First-principles data

Crystal; Symmetry; Theory; Remark; Excess enthalpy over a mechanical mixture of R3̄ KCu₂BiCl₆ and R3̄ KAg₂BiCl₆ [meV atom⁻¹]
BiAgCuKCl₆; R3, #146; GGA-PBEsol; doubtful: the cell and its end members may not have kept one structure; 1.103